Calculated properties

| Crystal | Space group | experimental value | Theory | Calculated band gap [eV] |
|---|---|---|---|---|
| NaAl11O17 | P63/mmc | band gap = 6.0 eV (β-alumina) | vdW-DF3-opt2 | 4.47 |
| Tl4Nb2S11 | P-1 | - | r2SCANh | 1.98 |